Computed values

layer of adsorbed CH3 on silicon-terminated CoSi2 (111), A = 1.12 nm² by r²SCAN+rVV10//rev-vdW-DF2 (remark: not checked against measurements) → average E_ads at 0.9 adsorbates/nm², negative for exothermic adsorption -2.34 eV
bare Mo(110) surface, C atom (in CO; bonded to O, and to 3 Mo of the surface) of reacted COS (split into CO (on Mo) and S (on Mo)), at a coverage of 0.89/nm² by RPBE ΔSCF on r²SCAN+rVV10 geometries (remark: not checked against measurements; other products may be lower) → carbon 1s binding energy plus the work function of the adsorbate-free surface, relative to the 1s binding energy of carbon bonded to oxygen and sulfur in COS vapor -5.89 eV
cubic ZnS (No. 216), negative Frank partial dislocation, b = 1/3⟨111⟩, line direction ⟨110⟩, stacking fault on (111), lowest-energy core structure found, dislocation dipole array with core separation 19 Å by HSE06 on r²SCAN geometries (remark: this method missed its lab check) → energy of the highest occupied state above the bulk valence band maximum, taken over both cores, for a bulk band gap of 3.38 eV 0.96 eV, lowest unoccupied state above the bulk valence band maximum, over both dislocation cores, for a bulk band gap of 3.38 eV 3.12 eV
rhombohedral GaInZnO4 (No. 160), Na-on-Ga substitution, ordered approximant, net defect charge -2 e, 1×10²⁶ defects/m³, e-ph scattering omitted by HSE06 (partly with r²SCAN force constants) + T-matrix and Boltzmann transport (remark: the same calculation in r2SCAN missed its lab check on dopants that give free carriers; the defect's scattering is probably a little low; the real, disordered material conducts heat much less well) → average phonon-defect scattering rate at 0.5 THz 0.025 ns⁻¹, average phonon-defect scattering rate at 1 THz 0.36 ns⁻¹, average phonon-defect scattering rate at 1.5 THz 1.7 ns⁻¹, average phonon-defect scattering rate at 2 THz 7.4 ns⁻¹, average phonon-defect scattering rate at 3 THz 48 ns⁻¹, average phonon-defect scattering rate at 4 THz 43 ns⁻¹
MoOBr3 on β-Mo2N(001) with both Mo and N atoms in the terminating layer by RPBE//rev-vdW-DF2 (remark: the same calculation in rev-vdW-DF2 missed its lab check) → adsorption energy E_ads (negative = bound) -3.60 eV, E_f (vs. Mo(s), HBr(g), H2O(g), H2(g)) -4.51 eV
Ge dangling bond bonded to two Si atoms and one Ge atom near the interface between SiO2 and fully relaxed Si0.5Ge0.5(001), 0.9 Å into the Si0.5Ge0.5 from interface 1, total charge 0, reaction: Ge• + HF → Ge-F + H by r²SCAN+rVV10 (remark: one path at one site in one model; the released atom ends up bonded, not free; the products have a lower arrangement; not checked against measurements) → final-state energy relative to the isolated neutral dangling bond and gas-phase HF -0.12 eV
Cu(hfac)2 adsorbed on Al-terminated θ-CuAl2(001) precovered with 1.1 hfac per nm², 1.83 nm² cell, hfac: hexafluoroacetylacetonate by optB88-vdW//rev-vdW-DF2 (remark: the same calculation in rev-vdW-DF2 missed its lab check on clean surfaces; the surface itself rearranges; the layer rearranges into a higher form than its reference, and a lower one may exist; it may split as it lands) → coverage-induced change in adsorption energy from the clean surface (positive if weaker) 0.24 eV
3C-SiC, N in an interstitial position, charge-neutral paramagnetic centers with 1 unpaired electron, N_def = 1×10^20 cm^-3 by r²SCAN + T-matrix and Boltzmann transport (remark: this method missed its lab check; leaves out scattering by the defect's spin or reorientation; may not be converged in the phonon mesh) → kL (T = 200 K) 364 W/(m K), kL (T = 400 K) 191 W/(m K), kL (T = 600 K) 134 W/(m K)
adsorbed HCHO on the Si-terminated (011) facet of PtSi (axes chosen so that b < a < c) by detailed balance with unit sticking on rev-vdW-DF2 (remark: this method missed its lab check on binding energies) → lg(k_des/s⁻¹) at T = 200 °C -3.0, lg(k_des/s⁻¹) at T = 300 °C 0.5, lg(k_des/s⁻¹) at T = 400 °C 2.9
CH3OH adsorbed on Co(0001) by detailed balance with unit sticking on optB88-vdW//rev-vdW-DF2 (remark: the same calculation in rev-vdW-DF2 missed its lab check on binding energies) → lg(k_des/s⁻¹) at T = 200 °C 10.0, lg(k_des/s⁻¹) at T = 300 °C 11.0, lg(k_des/s⁻¹) at T = 400 °C 11.6
the reaction Si2Cl6* → 2 SiCl3* on Si-terminated NiSi2(111) by RPBE//rev-vdW-DF2 (remark: not checked against measurements) → reaction energy E_rxn, non-interacting separate adsorbates -0.98 eV
amorphous Al2O3 with 7.2 OH per nm², reaction O-H* + PCl3 → O-PCl2* + HCl, 1.11 nm² cell by optB88-vdW//r²SCAN+rVV10 (remark: r2SCAN+rVV10 missed its lab check on barriers; a lower path may exist; one patch of a glass that a learned potential made; other bonds change too; the slab has a lower form) → transition-state energy relative to the separated reactants -0.04 eV
h-BN (No. 194), Ca-on-B substitution, growth conditions chosen to minimise the dopant's formation energy, chemical potentials of -1.6 eV (Ca) and -1.77 eV (B) referenced to the elements by r²SCAN+rVV10 with HSE06 band edges (remark: not converged with the cell's size; the defect may not keep this charge in a larger cell; not checked against measurements) → ΔEf(q = -2) with the Fermi energy at the VBM 14.29 eV
aqueous [Hf(C4H3O6)(OH)(H2O)3], capped octahedral, singlet, ligand bound by 1 alcohol O and 2 carboxyl O, protonated at alcohol O; ligand, in any protonation state: L-tartrate by B3LYP-D4/C-PCM with no outer waters → largest harmonic vibrational wave number ν̃ 3833 cm-1
a Si dangling bond (backed by two Si and one O) near the interface of La-doped HfO2/SiO2 on Si(001), 0.4 Å into the Si from interface 4, the lower (001) face of Si against SiO2 by HSE06 (remark: one site in one model) → total spin moment in charge state -1 0.00 μ_B, d(Si–O), shortest bond of the Si atom, q = -1 1.716 Å, IAO atomic charge of Si for the defect in charge state -1 0.23 e
polar Pca2₁ phase of Hf0.5Zr0.5O2 with 6.25 cat.% Y and compensating vacancies on 1.56% of O sites, (111) film, 0% biaxial strain, Hf15Zr15Y2O63 SQS cell, homogeneous polarization switching via the tetragonal phase by r2SCAN (remark: not checked against measurements) → polarization reversal barrier 48.3 meV per formula unit, end-point energy difference of the switching path (final minus initial) at fixed dopant arrangement 16.3 meV per formula unit, ferroelectric polarization Ps along c, half of the total reversal 2P_s 47.1 μC cm⁻²
Ir (Fm-3m), free-standing 1.09 nm thick (110) film, 8 atomic layers by PBEsol on rescaled r²SCAN geometries (remark: a lower magnetic state may have been missed; functionals differ widely on its moments) → Fermi-level DOS per atom 1.53 states/(eV atom)
antipolar orthorhombic ZrO2 (Pbca) with 12.5% of the cations replaced by Ga and 6.25% of the anions by F, zero pressure, one Zr28Ga4O60F4 SQS by r²SCAN+rVV10 → effective coordination of F atoms 2.5, mean bond distance of F to its bonded neighbours 2.225 Å
amorphous In-Ga-Zn-O (In:Ga:Zn = 5:1:3), Ga atom (bonded to 5 O; 2.99 Å from the defect) at interstitial H (charge +1; as a hydroxyl; nearest metals Zn at 2.6 Å, In at 2.8 Å, Zn at 2.8 Å, In at 2.9 Å and Ga at 3.0 Å) by LAK on r²SCAN geometries (remark: such values missed their lab check; a learned potential made the glass; includes a lasting rearrangement of the glass) → ⁷¹Ga NMR quadrupolar coupling parameter C_Q 16.2 MHz
m-HfO2, Cu in an interstitial position, total spin moment of 1 μB in the +2 charge state and 0 μB in the +1 charge state by HISS (remark: this method missed its lab check) → charge-state transition level (2+/+) referenced to the VBM 2.99 eV, charge-state transition level (2+/+) under the CBM 3.58 eV
β-Ga2O3, Mg–vacancy defect pair (Mg_Ga–V_O), charge 0, spin 1/2, on the O site with 3 Ga at a mean 1.91 Å and the Ga site with 6 O at a mean 2.00 Å, about C1 symmetry, nucleus: O with 3 Ga at 1.84 to 1.95 Å, 1.84 Å from the atom with the most spin by HSE06 (remark: this charge is never the stable one) → isotropic hyperfine parameter a for ¹⁷O -48.4 MHz, ¹⁷O dipolar hyperfine coupling T (A∥ = a_iso + 2T) -10.2 MHz, quadrupolar coupling constant χ of oxygen-17 6.75 MHz, quadrupolar asymmetry parameter ηQ 0.15, atomic spin population (Voronoi partitioning) 0.062 electrons, integrated s spin density inside the atomic PAW sphere 0.006 electrons
cubic Laves phase Ir2Y, cell and coordinates from the r²SCAN meta-GGA by r2SCAN → average carrier speed at the Fermi level 3.32 ×10⁵ m/s
polar orthorhombic (Pca21) ZrO2 with Ga on 3.12% of the cation sites and Ta on 3.12% of the cation sites, stress-free, one quasi-random Zr30GaTaO64 cell, lowest unconstrained path found for polarization reversal in 32 formula units by HSE06 on r²SCAN+rVV10 geometries → theoretical electronic band gap (at the transition state) 5.53 eV
Si0.5Ge0.5(100)-(2×1), with one H on each dimer atom, then modified (added HCl: 1.6 per nm²), recoil ejection of SiH2 from the surface, kick along the outward normal to the group SiH2 as a whole, which has 1 Si-Si and 1 Si-Ge bonds to the surface and whose Si lies 1.87 Å below the highest atom, 1.22 nm² cell at 0 K, one trajectory after a recoil of 5.673 eV by r²SCAN molecular dynamics → kinetic energy of SiH2 along the surface normal at t = 8.95 fs 4.80 eV, kinetic energy of SiH2 along the surface normal at t = 19.46 fs 3.04 eV, kinetic energy of SiH2 along the surface normal at t = 33.43 fs 1.39 eV, kinetic energy of SiH2 along the surface normal at t = 52.35 fs 0.58 eV, kinetic energy of SiH2 along the surface normal at t = 85.35 fs 0.26 eV, kinetic energy of SiH2 along the surface normal at t = 131.55 fs 0.14 eV